Relaxed structures from a DFT study of a Si vacancy near the interface of HfO2/SiO2 on Si(110)

They can include metastable forms and reference structures, such as a clean host or a free molecule. Learned potentials proposed many of the starting structures, and made any amorphous part.

A periodic cell (H4Hf34O130Si121, charge -4), relaxed in r2SCAN:
289
Lattice="10.8885 0 0 0 11.549 0 -0.6497 0.8591 35.8661" pbc="T T T"
Si 2.408 5.873 0.209
Si 8.02 6.007 0.313
Si 6.714 7.986 0.296
Si 2.541 9.885 0.284
Si 6.753 3.974 0.377
Si 1.177 7.923 0.354
Si 7.911 10.049 0.368
Si 6.497 0.388 0.538
Si 2.598 2.146 0.495
Si 8.1 2.064 0.547
Si 1.222 0.249 0.588
Si 1.118 3.954 0.568
Si 3.933 5.98 2.12
Si 5.317 7.93 2.227
Si 5.357 4.078 2.305
Si 9.328 5.971 2.312
Si 10.721 7.915 2.319
Si 3.886 9.815 2.253
Si 9.328 9.856 2.298
Si 5.192 0.216 2.421
Si 9.43 2.105 2.445
Si 3.936 2.192 2.399
Si 10.761 0.172 2.479
Si 10.703 4.056 2.476
Si 2.587 5.981 4.154
Si 1.199 7.904 4.243
Si 6.647 7.915 4.205
Si 2.572 9.815 4.238
Si 1.232 0.204 4.342
Si 6.654 0.187 4.269
Si 2.565 2.142 4.301
Si 7.983 2.125 4.292
Si 6.613 4.049 4.298
Si 1.21 4.073 4.347
Si 7.985 5.983 4.253
Si 8.049 9.838 4.28
Si 3.914 5.928 6.141
Si 5.276 7.862 6.123
Si 5.265 0.195 6.154
Si 9.403 2.133 6.183
Si 5.167 3.924 6.197
Si 9.379 6.018 6.16
Si 10.759 7.943 6.196
Si 3.946 9.795 6.175
Si 9.492 9.946 6.203
Si 3.729 1.979 6.338
Si 10.727 4.088 6.274
Si 0.058 0.344 6.365
Si 1.875 1.128 8.037
Si 7.975 5.965 8.046
Si 6.65 7.905 8.031
Si 6.636 0.206 8.075
Si 8.016 2.129 8.106
Si 1.265 3.778 8.138
Si 6.608 4.02 8.067
Si 2.513 5.87 8.073
Si 1.319 7.982 8.064
Si 8.027 9.842 8.066
Si 2.546 10.079 8.062
Si 0.037 0.328 9.659
Si 3.711 1.998 9.848
Si 9.438 6.015 9.89
Si 5.25 7.854 9.931
Si -0.118 7.957 9.927
Si 9.496 9.95 9.913
Si 9.447 2.115 10.009
Si 5.211 3.893 9.969
Si -0.15 4.082 10.019
Si 3.925 5.877 9.995
Si 3.935 9.811 9.975
Si 5.264 11.756 9.999
Si 6.751 7.883 11.735
Si 1.118 11.74 11.693
Si 2.405 2.144 11.837
Si 6.821 3.989 11.764
Si 8.084 5.966 11.768
Si 1.265 7.86 11.842
Si 2.527 9.849 11.908
Si 8.103 9.841 11.873
Si 6.696 11.76 11.857
Si 8.127 2.053 11.96
Si 2.561 5.923 11.962
Si 1.051 4.045 12.086
Si 5.388 4.082 13.534
Si 5.161 0.423 13.603
Si 3.84 2.336 13.607
Si 5.404 8.004 13.616
Si -0.06 7.764 13.742
Si 4.095 9.908 13.676
Si -0.107 11.677 13.656
Si 4.086 5.995 13.777
Si 9.298 5.967 13.769
Si 9.509 9.666 13.793
Si 9.268 1.881 14.062
Si 10.487 3.974 14.12
O 1.253 11.796 14.656
H 5.831 0.621 14.895
H 8.329 6.192 14.883
O 6.347 8.331 14.935
O 3.304 2.78 15.158
O 5.649 3.961 15.221
O 0.826 7.789 15.179
O 3.528 5.489 15.296
O 8.778 9.3 15.253
O 3.829 9.654 15.313
O 8.294 1.439 15.364
O 0.287 4.214 15.655
Si 4.12 4.042 15.855
Si 7.3 9.19 15.897
O 6.891 10.748 16.139
Si 1.275 11.503 16.224
O 0.43 10.136 16.436
Si 7.679 0.556 16.584
Si 0.921 8.595 16.558
Si 3.455 9.858 16.84
O 2.722 11.305 16.913
O 0.572 1.15 16.996
Si -0.08 4.475 17.189
O 2.423 8.637 17.173
O 7.218 8.414 17.308
O 9.45 5.354 17.372
O 6.62 1.422 17.475
O 4.05 3.938 17.457
O 8.859 11.63 17.608
O -0.032 7.978 17.687
O 10.463 3.146 18.047
O 1.108 5.219 18.015
O 4.553 9.849 18.038
Si 0.525 1.903 18.395
O 7.086 5.838 18.631
Si 8.675 5.714 18.719
O 1.976 2.295 19.028
Si 6.552 1.769 19.062
Hf 6.873 7.893 19.135
O 9.008 7.289 19.177
Si 10.511 7.959 19.241
O 7.365 3.116 19.371
Hf 3.741 3.605 19.378
Hf 9.167 11.107 19.458
O -0.061 0.978 19.627
O 5.037 2.002 19.627
Si 1.304 5.5 19.619
O 4.774 7.833 19.606
Si 4.228 9.411 19.585
O 7.771 9.576 19.792
O 7.304 0.559 19.9
O 2.88 5.54 19.893
O 0.614 6.937 20
O 10.419 9.401 19.977
O 9.021 4.956 20.111
O 2.737 9.743 20.06
O 0.613 4.333 20.504
O 5.067 4.762 20.481
Hf 7.014 4.494 20.744
O 5.249 10.04 20.666
O 6.714 6.685 21.003
Hf 1.667 1.462 21.068
O 3.07 2.901 21.199
Hf 4.467 6.591 21.362
Hf 6.925 10.708 21.508
O 9.051 11.268 21.511
O 3.196 11.954 21.718
Hf 10.119 4.653 21.929
O 3.071 7.945 21.968
O 0.73 11.184 21.992
O 6.385 3.049 22.095
O 9.561 7.4 22.092
Hf 2.489 9.977 22.073
Hf 9.987 9.407 22.209
Hf 4.577 2.037 22.271
O 7.811 9.169 22.535
O 8.093 4.992 22.56
O 5.8 11.924 22.57
O 9.479 2.842 22.659
O 3.381 5.601 22.795
Hf 7.726 7.105 22.782
O 1.057 2.124 22.857
O 0.942 8.775 22.922
O 0.529 5.537 23.021
O 5.597 7.41 23.078
Hf 10.178 0.855 23.222
Hf 1.79 6.993 23.433
Hf 7.609 2.881 23.732
O 3.766 10.002 23.721
O 3.659 3.055 23.85
O 9.783 10.466 23.88
O 8.286 0.979 23.953
O 5.928 4.77 24.463
Hf 4.883 11.678 24.494
Hf 3.97 4.934 24.578
Hf 4.926 8.524 24.59
O 6.315 10.1 24.596
O 6 1.913 24.703
Hf 1.887 2.354 24.773
O 8.314 6.762 24.754
O 3.318 7.165 24.828
O 0.167 1.151 25.031
O 3.076 0.805 25.302
O 2.003 4.357 25.337
O 0.652 6.86 25.371
Hf 8.26 10.587 25.375
O 7.907 3.54 25.635
Hf 7.122 5.472 25.998
O 5.846 7.126 26.014
O 9.7 9.266 26.03
Hf 9.763 7.385 26.113
O 8.847 12.052 26.511
O 4.489 9.295 26.582
O 5.248 11.887 26.614
Hf 6.35 2.369 26.682
O 3.835 5.488 26.695
Hf 1.685 5.735 26.837
O 1.552 2.09 26.919
O 7.352 9.874 27.059
Hf -0.145 12.102 27.06
O 4.328 2.624 27.187
O 8.546 6.185 27.337
Hf 3.219 0.834 27.407
O 6.172 4.314 27.378
O 1.703 10.871 27.4
Hf 4.432 7.406 27.455
O 0.089 4.693 27.59
O 2.422 7.623 27.618
Hf 5.705 10.265 27.88
O -0.135 7.425 27.985
Hf 1.082 9.08 28.271
Hf 4.357 4.241 28.422
O 6.791 1.745 28.485
O -0.47 1.784 28.512
O 2.412 4.601 28.512
O 10.343 10.474 28.488
Hf 0.997 3.074 28.724
O 5.336 8.565 28.938
Hf 9.729 5.719 28.98
O 4.881 6.116 29.029
O 4.277 11.488 29.011
O 2.589 1.866 29.295
O 7.998 11.372 29.61
O 8.202 4.693 29.751
Si 9.445 10.686 29.827
Si 7.277 1.239 29.926
O 0.144 4.389 30.144
O 1.677 9.001 30.091
O 4.649 3.345 30.315
O 9.091 9.235 30.347
Hf 4.072 1.182 30.594
O 8.311 2.254 30.619
O 9.715 6.814 30.637
Hf 5.323 7.265 30.634
O 6.007 0.98 30.885
O -0.534 11.515 30.868
Si 8.134 3.797 31.086
O 7.185 7.554 31.081
Si 8.743 7.945 31.229
O 3.948 8.442 31.362
Si 2.353 8.512 31.499
O 0.38 2.346 31.618
Si 0.016 3.933 31.713
Si 5.151 4.084 31.724
O 4.789 5.635 31.706
O 6.75 3.943 31.896
O 1.777 7.054 31.901
Si -0.264 0.927 32.124
O 9.355 4.128 32.125
O 3.274 11.782 32.116
O 1.087 4.677 32.661
O 1.958 9.529 32.676
O 4.396 3.127 32.817
O 8.981 8.377 32.767
O 9.252 1.146 32.938
Si 2.255 11.049 33.147
O 0.838 11.811 33.076
Si 1.27 6.218 33.187
O -0.211 6.644 33.631
Si 9.571 7.707 34.102
Si 8.967 1.178 34.531
Si 4.348 3.072 34.461
O 2.254 6.438 34.467
O 2.722 10.973 34.7
O 8.145 2.517 34.936
O 2.8 3.071 34.921
O 8.412 6.911 34.888
O 8.197 11.349 34.92
O 5.046 1.704 34.991
O 5.114 4.424 34.95
H 5.168 8.809 34.961
O -0.614 8.851 34.998
O -0.48 1.286 35.209
H -0.457 4.65 35.275

A periodic cell (H4Hf34O130Si121, charge -3, net moment 1 μB), relaxed in r2SCAN:
289
Lattice="10.8885 0 0 0 11.549 0 -0.6497 0.8591 35.8661" pbc="T T T"
Si 2.343 5.865 0.226
Si 7.965 6.015 0.343
Si 6.653 7.992 0.338
Si 2.495 9.878 0.319
Si 6.704 3.972 0.419
Si 1.121 7.923 0.372
Si 7.852 10.056 0.389
Si 2.529 2.14 0.537
Si 6.44 0.394 0.569
Si 8.055 2.059 0.581
Si 1.048 3.949 0.59
Si 1.174 0.226 0.685
Si 3.868 5.967 2.132
Si 5.286 4.066 2.338
Si 9.275 5.989 2.34
Si 5.239 7.918 2.256
Si 10.669 7.929 2.342
Si 3.819 9.816 2.31
Si 9.281 9.877 2.319
Si 5.127 0.214 2.449
Si 9.385 2.096 2.479
Si 3.856 2.172 2.462
Si 10.641 4.06 2.506
Si 10.732 0.179 2.625
Si 2.542 5.985 4.168
Si 6.544 7.912 4.238
Si 6.569 0.185 4.307
Si 7.926 2.117 4.307
Si 6.588 4.057 4.298
Si 7.935 5.996 4.284
Si 1.148 7.899 4.266
Si 2.505 9.819 4.312
Si 7.939 9.812 4.255
Si 2.485 2.134 4.384
Si 1.165 4.08 4.363
Si 1.153 0.185 4.571
Si 3.898 5.975 6.132
Si 5.205 0.194 6.226
Si 9.329 2.107 6.204
Si 5.208 4.016 6.215
Si 9.349 5.98 6.177
Si 5.195 7.934 6.179
Si 10.713 7.9 6.21
Si 9.319 9.82 6.173
Si 3.803 2.093 6.33
Si 10.697 4.045 6.281
Si 3.791 9.855 6.303
Si 10.657 0.184 6.539
Si 8.006 2.121 8.134
Si 6.637 4.034 8.09
Si 2.573 5.945 8.087
Si 7.979 5.968 8.072
Si 1.255 7.894 8.1
Si 6.605 7.877 8.051
Si 7.982 9.78 8.1
Si 6.64 11.734 8.092
Si 1.245 4.021 8.174
Si 2.365 1.954 8.251
Si 2.35 9.965 8.256
Si 0.503 11.724 9.016
Si 9.653 1.95 9.834
Si 9.59 9.962 9.819
Si 9.439 5.974 9.918
Si 3.907 2.136 10.025
Si 5.336 4.003 10.032
Si 3.945 5.907 10.036
Si -0.147 7.905 9.963
Si 5.261 7.864 9.961
Si 3.922 9.797 10.03
Si 5.272 11.737 9.999
Si -0.164 4.042 10.054
Si 1.196 11.703 11.43
Si 6.811 7.884 11.711
Si 8.269 1.98 11.816
Si 6.953 3.941 11.773
Si 8.12 5.955 11.797
Si 1.289 7.846 11.847
Si 8.177 9.836 11.776
Si 6.752 11.744 11.824
Si 2.418 2.121 11.86
Si 2.582 5.909 11.982
Si 2.555 9.837 11.961
Si 1.075 4.029 12.097
Si 5.466 4.02 13.514
Si -0.028 11.67 13.469
Si 5.23 0.396 13.589
Si 3.888 2.298 13.599
Si 5.482 7.986 13.596
Si 4.171 5.961 13.743
Si -0.033 7.752 13.741
Si 9.559 9.673 13.719
Si 4.162 9.875 13.686
Si 9.333 5.959 13.791
Si 9.333 1.841 13.975
Si 10.508 3.953 14.114
O 1.297 11.812 14.518
H 5.89 0.633 14.878
H 8.364 6.178 14.905
O 6.434 8.312 14.905
O 3.358 2.751 15.142
O 5.709 3.913 15.2
O 0.851 7.785 15.172
O 8.819 9.377 15.189
O 8.374 1.367 15.278
O 3.609 5.459 15.256
O 3.941 9.594 15.319
O 0.303 4.182 15.646
Si 4.181 4.013 15.834
Si 7.359 9.203 15.868
O 6.917 10.749 16.132
Si 1.321 11.533 16.097
O 0.473 10.17 16.323
Si 7.743 0.548 16.542
Si 0.939 8.634 16.529
Si 3.491 9.874 16.815
O 2.775 11.329 16.777
O 0.643 1.175 16.906
Si -0.058 4.449 17.183
O 2.432 8.681 17.159
O 7.287 8.422 17.278
O 6.709 1.457 17.423
O 4.095 3.933 17.432
O 9.477 5.335 17.369
O 8.916 11.621 17.572
O -0.032 8.05 17.661
O 10.494 3.113 18.033
O 1.133 5.201 17.996
O 4.56 9.886 18.036
Si 0.575 1.871 18.34
O 7.108 5.84 18.611
Si 8.697 5.711 18.709
Si 6.594 1.783 19.015
O 2.01 2.28 19.003
Hf 6.896 7.895 19.103
O 9.032 7.289 19.155
Si 10.528 7.971 19.218
Hf 3.764 3.602 19.35
O 7.4 3.125 19.362
Hf 9.189 11.105 19.433
O -0.007 0.931 19.566
O 5.072 2.013 19.567
Si 1.325 5.499 19.6
O 4.798 7.854 19.592
Si 4.243 9.43 19.579
O 7.781 9.577 19.773
O 7.326 0.561 19.856
O 2.902 5.541 19.871
O 0.638 6.944 19.957
O 10.43 9.403 19.973
O 9.037 4.964 20.108
O 2.75 9.753 20.058
O 0.632 4.339 20.492
O 5.082 4.759 20.468
Hf 7.028 4.496 20.736
O 5.256 10.066 20.661
O 6.727 6.689 20.984
Hf 1.681 1.457 21.053
O 3.101 2.889 21.173
Hf 4.479 6.593 21.345
Hf 6.942 10.723 21.484
O 9.068 11.281 21.488
O 3.21 11.96 21.722
Hf 10.133 4.649 21.918
O 3.082 7.945 21.959
O 0.744 11.189 21.981
O 6.392 3.044 22.087
O 9.571 7.412 22.083
Hf 2.502 9.976 22.071
Hf 9.997 9.413 22.197
Hf 4.589 2.036 22.265
O 7.812 9.181 22.512
O 8.103 4.996 22.554
O 5.812 11.921 22.573
O 9.485 2.844 22.651
O 1.063 2.129 22.839
O 3.395 5.602 22.784
Hf 7.736 7.114 22.767
O 0.953 8.78 22.916
O 0.538 5.541 23.01
O 5.607 7.409 23.067
Hf 10.182 0.857 23.215
Hf 1.796 6.996 23.424
Hf 7.618 2.889 23.728
O 3.781 10.006 23.718
O 3.66 3.042 23.838
O 8.293 0.987 23.948
O 9.779 10.466 23.869
O 5.928 4.765 24.456
Hf 4.913 11.677 24.503
Hf 3.969 4.93 24.568
Hf 4.929 8.514 24.582
O 6.317 10.101 24.607
O 6.006 1.915 24.705
O 8.31 6.785 24.749
Hf 1.883 2.353 24.77
O 3.321 7.163 24.82
O 0.169 1.149 25.024
O 3.089 0.808 25.288
O 2.004 4.351 25.33
O 0.648 6.857 25.37
Hf 8.27 10.583 25.382
O 7.909 3.543 25.633
Hf 7.121 5.479 25.989
O 5.839 7.123 26.01
O 9.728 9.284 26.043
Hf 9.764 7.396 26.113
O 8.845 12.054 26.513
O 4.489 9.291 26.576
O 5.258 11.884 26.614
Hf 6.357 2.375 26.687
O 3.83 5.485 26.691
Hf 1.681 5.731 26.834
O 1.549 2.087 26.914
O 7.355 9.86 27.06
Hf -0.146 12.099 27.064
O 4.332 2.619 27.192
O 8.546 6.184 27.329
Hf 3.217 0.832 27.401
O 6.168 4.322 27.371
O 1.696 10.87 27.397
Hf 4.421 7.404 27.453
O 0.085 4.694 27.593
O 2.413 7.621 27.62
Hf 5.705 10.256 27.878
O -0.146 7.429 27.99
Hf 1.07 9.082 28.278
Hf 4.356 4.239 28.425
O -0.472 1.782 28.514
O 6.788 1.766 28.496
O 2.411 4.595 28.509
O 10.346 10.486 28.52
Hf 0.99 3.076 28.723
O 5.315 8.566 28.942
Hf 9.715 5.717 28.98
O 4.869 6.116 29.031
O 4.269 11.483 29.006
O 2.576 1.855 29.291
O 7.993 11.382 29.614
O 8.187 4.688 29.751
Si 7.263 1.244 29.936
Si 9.436 10.693 29.853
O 0.131 4.386 30.148
O 1.654 9.007 30.104
O 4.615 3.338 30.333
O 9.065 9.242 30.364
Hf 4.051 1.171 30.594
O 8.292 2.253 30.648
O 9.689 6.815 30.637
Hf 5.294 7.268 30.639
O 5.987 0.977 30.886
O 10.325 11.513 30.921
Si 8.108 3.803 31.093
O 7.157 7.552 31.084
Si 8.715 7.943 31.232
O 3.917 8.44 31.378
Si 2.323 8.53 31.518
O 0.355 2.353 31.642
Si -0.009 3.94 31.718
Si 5.118 4.087 31.738
O 4.756 5.638 31.711
O 6.72 3.948 31.9
O 1.725 7.084 31.938
O 9.33 4.143 32.129
O 3.252 11.807 32.147
Si -0.283 0.94 32.163
O 1.053 4.69 32.674
O 1.938 9.558 32.693
O 8.946 8.363 32.777
O 4.36 3.153 32.853
O 9.249 1.173 33
O 0.819 11.844 33.133
Si 1.223 6.227 33.208
Si 2.234 11.072 33.179
O -0.257 6.634 33.679
Si 9.519 7.704 34.121
Si 4.303 3.084 34.492
O 2.206 6.436 34.496
Si 8.907 1.164 34.576
O 2.683 10.981 34.744
O 8.352 6.925 34.917
O 8.088 11.346 34.907
O 4.999 1.713 35.022
O 8.099 2.517 34.974
O 2.762 3.076 34.986
O 5.07 4.432 34.993
H 5.112 8.822 35.001
O 10.219 8.853 35.02
H -0.532 4.631 35.303
O -0.593 1.203 35.362

A periodic cell (H4Hf34O130Si121, charge -3, net moment 1 μB), relaxed in r2SCAN:
289
Lattice="10.8885 0 0 0 11.549 0 -0.6497 0.8591 35.8661" pbc="T T T"
Si 2.413 5.858 0.205
Si 8.025 6.011 0.31
Si 1.19 7.921 0.346
Si 6.719 7.985 0.293
Si 2.556 9.881 0.268
Si 6.762 3.973 0.378
Si 7.912 10.052 0.363
Si 6.5 0.393 0.539
Si 2.588 2.148 0.506
Si 1.231 0.237 0.587
Si 8.104 2.065 0.55
Si 1.105 3.956 0.573
Si 3.945 5.955 2.119
Si 5.313 7.909 2.214
Si 3.902 9.802 2.232
Si 5.383 4.053 2.322
Si 9.322 6.003 2.316
Si 10.732 7.926 2.31
Si 9.328 9.861 2.294
Si 5.195 0.212 2.421
Si 3.936 2.182 2.41
Si 10.762 0.186 2.477
Si 9.435 2.112 2.45
Si 10.691 4.074 2.484
Si 2.593 5.993 4.147
Si 1.198 7.908 4.241
Si 6.56 7.93 4.236
Si 2.593 9.811 4.204
Si 7.989 9.806 4.238
Si 1.249 0.173 4.325
Si 6.654 0.189 4.273
Si 2.557 2.148 4.313
Si 6.703 4.046 4.29
Si 1.219 4.082 4.338
Si 7.982 6.013 4.263
Si 8.067 2.075 4.352
Si 3.917 6.029 6.134
Si 9.387 9.789 6.144
Si 5.264 0.213 6.158
Si 3.942 2.164 6.218
Si 5.29 4.087 6.169
Si 9.376 5.947 6.16
Si 10.737 7.858 6.187
Si 5.154 8.028 6.163
Si 9.534 1.976 6.264
Si 10.75 4.012 6.268
Si 3.716 9.986 6.278
Si 0.094 11.529 6.348
Si 7.977 5.99 8.047
Si 6.579 7.919 8.027
Si 1.857 10.7 8.044
Si 2.533 1.89 8.085
Si 8.062 2.077 8.108
Si 1.299 3.992 8.144
Si 6.685 4.027 8.071
Si 2.531 6.064 8.069
Si 1.245 8.164 8.062
Si 7.999 9.8 8.074
Si 6.636 11.738 8.075
Si 0.066 11.519 9.686
Si 9.574 1.965 9.929
Si 9.434 5.949 9.894
Si -0.134 7.876 9.943
Si 5.135 8.007 9.887
Si 3.706 9.988 9.889
Si 3.909 2.162 9.981
Si -0.13 4.009 10.032
Si 5.326 4.043 10.001
Si 3.928 5.974 9.993
Si 9.389 9.794 9.993
Si 5.26 11.762 9.993
Si 6.655 7.895 11.696
Si 1.127 11.708 11.721
Si 2.393 2.146 11.828
Si 6.908 3.979 11.78
Si 8.072 5.997 11.761
Si 6.699 11.766 11.846
Si 8.215 2.003 11.901
Si 1.269 7.861 11.851
Si 8.029 9.805 11.926
Si 2.572 5.929 11.966
Si 2.543 9.846 11.961
Si 1.057 4.052 12.101
Si 5.421 4.041 13.526
Si 5.178 0.411 13.6
Si 3.848 2.311 13.589
Si 5.398 7.979 13.632
Si 4.117 9.894 13.712
Si -0.106 11.68 13.674
Si 4.111 5.964 13.774
Si 9.285 5.99 13.77
Si -0.056 7.767 13.751
Si 9.497 9.662 13.812
Si 9.27 1.875 14.068
Si 10.465 3.982 14.121
O 1.257 11.791 14.664
H 5.847 0.663 14.882
H 8.317 6.2 14.886
O 6.403 8.307 14.901
O 3.306 2.749 15.132
O 5.658 3.911 15.211
O 0.833 7.8 15.181
O 3.543 5.444 15.277
O 8.8 9.298 15.285
O 8.28 1.439 15.354
O 3.917 9.678 15.36
O 0.269 4.226 15.646
Si 4.127 3.999 15.845
Si 7.305 9.184 15.898
O 6.887 10.744 16.11
Si 1.276 11.505 16.237
O 0.434 10.138 16.446
Si 7.667 0.551 16.581
Si 0.931 8.601 16.567
Si 3.473 9.874 16.868
O 2.725 11.314 16.921
O 0.565 1.154 16.996
Si -0.097 4.477 17.186
O 2.438 8.647 17.166
O 7.191 8.418 17.308
O 4.048 3.9 17.443
O 9.433 5.355 17.362
O 6.604 1.41 17.474
O 8.846 11.625 17.601
O -0.018 7.972 17.691
O 10.448 3.144 18.037
O 1.093 5.218 18.008
O 4.556 9.871 18.075
Si 0.512 1.906 18.397
O 7.072 5.839 18.626
Si 8.661 5.717 18.711
O 1.963 2.296 19.029
Si 6.54 1.764 19.063
Hf 6.858 7.891 19.14
O 8.999 7.293 19.162
Si 10.504 7.955 19.241
O 7.354 3.113 19.362
Hf 3.728 3.608 19.373
Hf 9.156 11.104 19.456
O -0.075 0.978 19.625
O 5.03 2.001 19.643
Si 1.29 5.492 19.615
O 4.762 7.831 19.612
Si 4.221 9.411 19.612
O 7.755 9.574 19.797
O 7.292 0.554 19.9
O 2.868 5.529 19.88
O 0.6 6.928 20.003
O 10.408 9.399 19.973
O 9.01 4.959 20.102
O 2.726 9.744 20.073
O 0.601 4.322 20.496
O 5.056 4.761 20.478
Hf 7.005 4.492 20.736
O 5.236 10.024 20.706
O 6.708 6.685 21
Hf 1.656 1.459 21.072
O 3.066 2.899 21.192
Hf 4.466 6.592 21.373
Hf 6.924 10.705 21.517
O 9.046 11.264 21.507
O 3.19 11.958 21.726
Hf 10.111 4.654 21.922
O 3.071 7.944 21.977
O 0.726 11.185 21.989
O 6.376 3.044 22.089
O 9.554 7.399 22.085
Hf 2.485 9.976 22.086
Hf 9.984 9.406 22.21
Hf 4.573 2.037 22.25
O 7.809 9.168 22.545
O 8.082 4.989 22.553
O 5.794 11.924 22.573
O 9.47 2.845 22.655
O 3.377 5.594 22.794
Hf 7.724 7.101 22.783
O 1.046 2.13 22.852
O 0.937 8.772 22.925
O 0.524 5.532 23.013
O 5.595 7.403 23.08
Hf 10.168 0.857 23.222
Hf 1.782 6.987 23.436
Hf 7.605 2.892 23.729
O 3.765 10.006 23.729
O 3.655 3.039 23.84
O 8.278 0.983 23.947
O 9.778 10.468 23.878
O 5.928 4.758 24.46
Hf 4.902 11.683 24.499
Hf 3.968 4.923 24.575
Hf 4.912 8.517 24.59
O 6.303 10.103 24.599
O 6 1.914 24.706
Hf 1.878 2.356 24.773
O 8.314 6.757 24.75
O 3.316 7.157 24.826
O 0.162 1.151 25.027
O 3.08 0.806 25.285
O 2.003 4.353 25.332
O 0.652 6.854 25.366
Hf 8.259 10.578 25.377
O 7.908 3.537 25.634
Hf 7.12 5.471 25.998
O 5.843 7.12 26.008
O 9.704 9.262 26.025
Hf 9.764 7.38 26.111
O 8.845 12.044 26.509
O 4.488 9.286 26.582
O 5.252 11.878 26.609
Hf 6.357 2.37 26.684
O 3.836 5.48 26.691
Hf 1.684 5.732 26.838
O 1.552 2.085 26.911
O 7.352 9.858 27.054
Hf -0.145 12.094 27.057
O 4.332 2.619 27.179
O 8.546 6.181 27.334
Hf 3.22 0.83 27.395
O 6.173 4.313 27.378
O 1.703 10.867 27.393
Hf 4.433 7.395 27.455
O 0.089 4.686 27.587
O 2.424 7.616 27.615
Hf 5.707 10.253 27.879
O -0.13 7.417 27.978
Hf 1.084 9.075 28.267
Hf 4.355 4.231 28.422
O 6.786 1.749 28.489
O -0.468 1.775 28.509
O 2.412 4.595 28.509
O 10.343 10.464 28.487
Hf 0.996 3.069 28.72
O 5.342 8.555 28.937
Hf 9.728 5.713 28.977
O 4.878 6.107 29.03
O 4.276 11.479 28.999
O 2.594 1.861 29.28
O 7.996 11.369 29.594
O 8.203 4.686 29.751
Si 9.438 10.676 29.822
Si 7.276 1.234 29.925
O 0.145 4.385 30.141
O 1.676 8.991 30.089
O 4.644 3.336 30.319
O 9.069 9.229 30.341
Hf 4.073 1.172 30.58
O 8.311 2.246 30.622
O 9.718 6.811 30.632
Hf 5.323 7.257 30.634
O 6.006 0.969 30.883
O -0.545 11.501 30.87
Si 8.133 3.79 31.086
O 7.184 7.535 31.093
Si 8.741 7.936 31.227
O 3.949 8.436 31.36
Si 2.354 8.505 31.495
O 0.38 2.337 31.607
Si 0.016 3.925 31.707
Si 5.149 4.079 31.725
O 4.786 5.629 31.708
O 6.748 3.935 31.896
O 1.78 7.046 31.903
Si -0.265 0.922 32.116
O 9.356 4.121 32.123
O 3.27 11.777 32.102
O 1.088 4.664 32.661
O 1.957 9.522 32.674
O 4.392 3.134 32.828
O 8.99 8.369 32.765
O 9.257 1.151 32.94
Si 2.253 11.044 33.132
O 0.836 11.808 33.072
Si 1.275 6.205 33.184
O -0.203 6.63 33.64
Si 9.58 7.7 34.097
Si 8.972 1.175 34.53
Si 4.347 3.081 34.468
O 2.259 6.42 34.469
O 2.728 10.976 34.686
O 2.804 3.084 34.946
O 8.423 6.908 34.895
O 8.193 11.349 34.914
O 5.043 1.712 35
O 8.162 2.517 34.95
O 5.114 4.431 34.962
O -0.603 8.843 34.996
H 5.165 8.813 34.966
O -0.478 1.266 35.217
H -0.476 4.642 35.286
